First-principles data

formula & space group & functional & result & experiment \\
\hline
PtS2 & P-3m1 & PBE+D3(BJ) & density 8.318 g/cm³; mean distance to the nearest neighbour 2.392 Å; lattice constant a 3.579 Å; lattice constant c 4.664 Å; mean distance from the Pt site to its 6 nearest neighbours 2.392 Å & density = 7.85 g/cm³ (hexagonal, 298 K), a = 3.54, c = 5.02 Å (CdI2 type (C6)) \\
Al3As6Ga2In & No. 8 & DFT (PBEsol) & formation energy -0.35 eV per atom & - \\
LiMgNiF6 & P-31c & PBE+U & largest spin moment on one atom 2.340 μB & - \\
CoMo & No. 221 & PET-OMat-S (machine-learned potential) & volume 13.5 Å³ per atom & - \\